solid Fe(C14H15)(C5Me5) (C14H15 has SMILES Cc1c2c(c(C)[c-]3cccc13)CCC2), molecular crystal, space group P1̄, Z = 2 in the primitive cell / rev-vdW-DF2 / mean Fe-C bond length: 2.045 Å / shortest intermolecular C-H contact: 2.57 Å / shortest intermolecular H-H contact: 2.12 Å / shortest intermolecular C-C contact: 3.40 Å